Within r2SCAN+rVV10, butanoic acid adsorbed on bare Cu(111) surface (0.88 nm² of surface per supercell) is found to have a dipole moment change per cell upon adsorption (positive end outward = positive) of 0.53 e Å, a ΔΦ of -1.08 eV, a zero-point energy correction to the adsorption energy of 0.00 eV and an entropy change upon adsorption within the harmonic approximation, T = 250 °C, p = 1 bar of -165 J/(mol K).
the gas-phase reaction GaH2I → GaHI + H was studied in ωB97M(2)//PBE0-D3(BJ) (remark: not checked against measurements), where its bond dissociation enthalpy at 298 K equals 324.0 kJ/mol.
A Cl atom (in Cl3Ge; bonded to Ge; one of 2 alike) of reacted GeCl4 (split into Cl3Ge (on Al and O) and Cl (on Al)) on clean (0001)-oriented α-Al2O3 surface (θ = 0.73 nm⁻²) was studied in r2SCAN ΔSCF on r2SCAN+rVV10 geometries (remark: its lab check passed, but had no case like this; other products may be lower), where its Cl 2p3/2 BE (vs. E_vac of the adsorbate-free surface, one-point calibration to experiment) equals 205.04 eV.
The (2-1-10) surface of Ru (P63/mmc) (unreconstructed, terrace ending in a close pair of planes, vicinal to (10-10), second lowest-energy edge termination in PBEsol, whose least coordinated atom is Ru with 5 neighbours) was studied in LDA on rescaled PBEsol geometries (remark: not checked against measurements), where its E_vac − EF equals 4.49 eV. In experiments on Ru (hexagonal close packed, P63/mmc), the work function is 4.71 eV.
isolated Mn atom on defective free-standing ML 1T-TiS2 (one V_S, upper S sublayer) (at the highest point of the minimum-energy path through the sheet) was studied in r2SCAN+rVV10, where its height relative to the layer mid-plane (negative below) equals -0.44 Å, its Bader charge of Mn equals 0.86 e, its Hirshfeld spin population of Mn, N↑ − N↓ equals 3.71 μB, its net magnetic moment (spin) equals 1 μB, its shortest Mn-S distance equals 2.23 Å and its shortest Mn-Ti distance equals 2.52 Å.
wz-GaN with a cation-site Y concentration of 8.33% ((0001) film, 0% epitaxial strain, one Ga44Y4N48 SQS supercell) was studied in r2SCAN+rVV10, where its average Bader charge per Ga atom equals 1.65 e, its average Bader charge per Y atom equals 2.00 e and its average Bader charge per N atom equals -1.68 e.
Within ωB97M-V//ωB97X-D3(BJ), the gas-phase ligand exchange Co(acac)2 + BH3 → CoH(acac) + BH2OC(CH3)(CHC(CH3)(O)) (acac: acetylacetonate) (remark: not checked against measurements) is found to have an enthalpy of reaction at 298 K of 12.5 kJ/mol, a Gibbs free energy of reaction at 100 °C and 1 bar of -1.5 kJ/mol, a Gibbs free energy of reaction at 200 °C and 1 bar of -6.1 kJ/mol, a Gibbs free energy of reaction at 300 °C and 1 bar of -10.8 kJ/mol and a Gibbs free energy of reaction at 400 °C and 1 bar of -15.5 kJ/mol.
An O atom (bonded to 1 Ga and 3 Zn; to 1 Ga and 2 Zn without the defect; 3.25 Å from the defect) at interstitial H (charge -1; as a hydroxyl; nearest metals Zn at 2.5 Å, Zn at 2.6 Å, Zn at 2.6 Å, In at 2.9 Å and In at 2.9 Å) in a-In–Ga–Zn–O with cation ratio In:Ga:Zn = 5:1:3 was studied in DFT (r2SCAN) (remark: not checked against measurements; a learned potential made the glass; metals trap two of the electrons, and in HSE06 such forms are almost never as stable as charge +1; includes a lasting rearrangement of the glass; without the cell's charged background, about 0.2 eV higher per unit of positive charge; with the core hole its sign may differ), where its O 1s BE shift (initial state only) vs. mean O BE of the defect-free film equals -0.30 eV and its initial-state contribution to the O 1s binding energy shift, referenced to the same atom with no defect present equals -0.30 eV.
the reaction Rh(C2H4)2Cp(g) + 9 HCOOH(g) → Rh(s) + 18 CO(g) + 31/2 H2(g) was studied in ωB97M-V with measured sublimation enthalpies (remark: this method missed its lab check), where its enthalpy change of the reaction at 298 K equals 12.89 eV.
Within RPBE//rev-vdW-DF2, the surface reaction SiI2OC(CH3)(CHC(CH3)(O))(ads) → acac(ads) + SiI2(ads) on PtSi(011) with Si termination (lattice parameters b < a < c) (acac: acetylacetonate) (remark: a much lower path may exist) is found to have a barrier height from the adsorbed reactant to the transition state of 1.45 eV.
Within DFT (r2SCAN), wurtzite GaN with Sc on 50% of the cation sites ((0001) film at -3% biaxial strain, one quasi-random Ga24Sc24N48 cell, uniform polarization reversal through the layered hexagonal structure) is found to have a spontaneous polarization Ps (half the switched charge along c) of 121.0 μC cm⁻².
Within hybrid DFT (HSE06), V_Ga–W_In in InGaZnO4 (P2/m, No. 10) (ordered cation arrangement, most stable geometry at each charge q) (remark: the supercell may bias an open shell's anisotropy; not checked against measurements) is found to have a hydrostatic strain-induced shift in formation energy for charge state q = +2 at ΔV/V = -1.5%, with EF at the valence band maximum of 86 meV, a strain-induced shift in formation energy under -2% in-plane biaxial strain on (001), q = +2, EF = E_VBM of -300 meV, a strain-induced shift in formation energy under +2% in-plane biaxial strain on (001), q = +2, EF = E_VBM of 159 meV, a change in defect formation energy at -1% strain under uniaxial stress along [100], charge state +2, Fermi level at the VBM of -37 meV and a change in defect formation energy at +1% strain under uniaxial stress along [100], charge state +2, Fermi level at the VBM of 29 meV.
oxygen vacancy near the a-Al2O3/a-InGa3Zn2O8 interface (1.1 Å into the amorphous InGa3Zn2O8 from interface 1, total charge +2, reaction: H in the O vacancy + H on a nearby anion → the vacancy + H2) was studied in hybrid DFT (HSE06) (remark: one path at one site in one model; the reactants have a lower arrangement; not checked against measurements), where its Ea (forward) equals 1.20 eV and its reaction energy ΔEr (EFS − EIS) equals 0.58 eV.
A C atom (in C8H11O2Si; bonded to H and 2 C; one of 5 alike) of reacted SiPh(OMe)3 (split into C8H11O2Si (on O) and CH3O (on Si)) on dried amorphous SiO2, with strained, exposed Si and 1.4 free OH per nm² (coverage 0.69 per nm²) was studied in r2SCAN on r2SCAN+rVV10 geometries (remark: one small patch, and a learned potential made the glass; the surface is metastable, as it has a lower form; other products may be lower), where its ground-state QTAIM charge of C equals -0.01 e, its net Bader charge of the core-ionized carbon atom, core-hole charge included equals -1.23 e, its change in adsorbate Bader electron population from the ground state to the core-hole state (overestimates electron transfer) equals 0.05 and its full span of initial-state C 1s XPS shifts within the set of like atoms (highest − lowest) equals 0.10 eV.
Within r2SCAN on r2SCAN+rVV10 geometries, a free-standing (010) film of 6 cation layers cut from monoclinic (P21/c) ZrO2 (in-plane lattice relaxed, with areas as cut, bare) (remark: not checked against measurements) is found to have a surface energy (mean of both faces) of 1.35 J/m2, a ΔE vs. bulk monoclinic (P21/c) of 377.1 meV per cation and a magnitude of the vacuum-level offset between the two faces of 0.00 eV.
Within r2SCAN + T-matrix and Boltzmann transport, Zn_i in 4H-SiC (4H phase, 1 × 10^20 cm^-3 of defects with charge +2, ignoring phonon scattering by free carriers) (remark: this method missed its lab check on dopants that give free carriers; the defect's scattering is probably a little low) is found to have a mean phonon scattering rate at 2 THz due solely to defect-induced IFC changes of 0.082 ns⁻¹, a mean phonon scattering rate at 3 THz due solely to defect-induced IFC changes of 0.47 ns⁻¹, a mean phonon scattering rate at 4 THz due solely to defect-induced IFC changes of 1.8 ns⁻¹, a mean phonon scattering rate at 6 THz due solely to defect-induced IFC changes of 14 ns⁻¹, a mean phonon scattering rate at 8 THz due solely to defect-induced IFC changes of 89 ns⁻¹ and a mean phonon scattering rate at 12 THz due solely to defect-induced IFC changes of 170 ns⁻¹.